Simulation summary

Task: estimate the rev-vdW-DF2 result for Sc(acac)3 adsorbed on Al/Sc-terminated Al3Sc(111) precovered with 2.5 CH3CH(CH2)CH3 per nm² (2.03 nm² cell, acac: acetylacetonate).
Answer: shortest bond from adsorbate Sc to surface Al 3.11 Å, shortest bond from adsorbate C to surface Sc 2.44 Å, shortest bond from adsorbate O to surface Al 1.87 Å, shortest bond from adsorbate C to surface Al 2.16 Å, shortest bond from adsorbate O to surface Sc 2.14 Å and longest C-C bond length within the adsorbate 1.53 Å